| formula | symmetry | system | theory | remark | result |
|---|---|---|---|---|---|
| MgCo2Zn3SnSi | P3m1 | 2 + 2 superlattice | r2SCAN | - | density of states within about 0.4 eV of the Fermi level 0.376 states/eV per atom |
| Ca4LaLuGe2N2 | #123 | superlattice period 1 + 1 | PBEsol | - | density of states within about 0.4 eV of the Fermi level 0.083 states/eV per atom; shear modulus (Hill average) 58.81 GPa; Young's modulus (Hill average) 139.0 GPa; elastic constant C11 154.0 GPa; elastic constant C12 23.81 GPa; elastic constant C13 31.95 GPa |
| CuRuAl2 | P4/mmm | 1 + 1 superlattice | PBEsol | - | density of states within about 0.4 eV of the Fermi level 0.302 states/eV per atom |
| MnFeW2P4 | P-3m1 | 1 + 1 superlattice | WC | - | density of states within about 0.4 eV of the Fermi level 0.604 states/eV per atom; spin polarisation near the Fermi level -6.92 %; largest spin moment on one atom 1.615 μB |
| SrMgPd2Si2 | #164 | - | PBEsol | - | density of states within about 0.4 eV of the Fermi level 0.408 states/eV per atom |
| FeNiZn4CdAg | #47 | superlattice period 1 + 1 | PBEsol | - | density of states within about 0.4 eV of the Fermi level 0.520 states/eV per atom; spin polarisation near the Fermi level -30.65 %; largest spin moment on one atom 2.346 μB |
| Hf2MnNi2 | Immm | - | PBEsol | - | density of states within about 0.4 eV of the Fermi level 1.060 states/eV per atom; spin polarisation near the Fermi level -6.66 %; largest spin moment on one atom 2.404 μB |
| FeNi2W | #123 | - | optB86b-vdW+SOC | - | density of states within about 0.4 eV of the Fermi level 0.772 states/eV per atom |
| Co2CuSn | Amm2 | - | r2SCAN | - | density of states within about 0.4 eV of the Fermi level 0.864 states/eV per atom; spin polarisation near the Fermi level -59.89 %; largest spin moment on one atom 1.631 μB |
| EuZnGe | #194 | - | r2SCAN | - | density of states within about 0.4 eV of the Fermi level 2.095 states/eV per atom; spin polarisation near the Fermi level 96.16 %; largest spin moment on one atom 6.486 μB |
| Ta5VPdAu | #6 | superlattice period 2 + 2 | r2SCAN | - | density of states within about 0.4 eV of the Fermi level 0.873 states/eV per atom; spin polarisation near the Fermi level 16.79 %; largest spin moment on one atom 1.423 μB |
| Cr6SnGe | #187 | superlattice period 1 + 1 | SCAN | - | density of states within about 0.4 eV of the Fermi level 0.994 states/eV per atom |
| AgIn2 | #194 | - | r2SCAN | - | density of states within about 0.4 eV of the Fermi level 0.335 states/eV per atom |
| MnNi5 | Amm2 | - | PBEsol | - | density of states within about 0.4 eV of the Fermi level 1.442 states/eV per atom; spin polarisation near the Fermi level -19.31 %; largest spin moment on one atom 2.582 μB |
| BaSrNi6 | R-3m | 1 + 1 superlattice | PBEsol | doubtful | density of states within about 0.4 eV of the Fermi level 1.281 states/eV per atom |
| Mg2RuCu | P4/mmm | - | r2SCAN | - | density of states within about 0.4 eV of the Fermi level 0.448 states/eV per atom |
| NbRu | #123 | - | SG4 | - | density of states within about 0.4 eV of the Fermi level 1.119 states/eV per atom |
| Ir3Si2 | #164 | - | HSE06 | - | density of states within about 0.4 eV of the Fermi level 0.167 states/eV per atom |
| Ti6SnPb | #147 | superlattice period 3 + 3 | r2SCAN | - | density of states within about 0.4 eV of the Fermi level 1.375 states/eV per atom |
| ScTiAu2 | #25 | superlattice period 1 + 1 | WC | - | density of states within about 0.4 eV of the Fermi level 1.030 states/eV per atom; spin polarisation near the Fermi level 16.57 %; largest spin moment on one atom 0.462 μB |
| MgCdY6Al4 | #123 | superlattice period 1 + 1 | HSE06 | - | density of states within about 0.4 eV of the Fermi level 0.412 states/eV per atom |
| Zr2Rh | #139 | - | revTPSS | - | density of states within about 0.4 eV of the Fermi level 0.832 states/eV per atom |
| Rh2AlIn | R-3m | 4 + 4 superlattice | r2SCAN | - | density of states within about 0.4 eV of the Fermi level 0.386 states/eV per atom |
| V6GaIr | #210 | superlattice period 2 + 2 | PBEsol | - | density of states within about 0.4 eV of the Fermi level 1.040 states/eV per atom |